Computed values

Formula; Symmetry; Case; Theory; Remark; Result
PdAuNiIn; No. 47; -; TPSS; -; volume 15.6 Å³ per atom
PdAu; No. 164; -; GGA-PBEsol; -; "density of states within about 0.2 eV of the Fermi level 1.047 states/eV per atom; mean Fermi velocity 3.461 10⁵ m/s; Drude plasma energy (mean over directions) 5.650 eV; Drude plasma energy (in the basal plane) 5.811 eV; Drude plasma energy (along c) 5.313 eV; resistivity times mean free path, ρλ (mean over directions) 8.755 10⁻¹⁶ Ω m²"
Cu2ZnSiS2Se2; No. 42; (001) in-plane biaxial strain of -1%; MACE-MPA-0 (machine-learned potential); -; volume 20.0 Å³ per atom
BiFeB2O6; No. 148; -; GGA-PBEsol; not the ground state; theoretical band gap 0.40 eV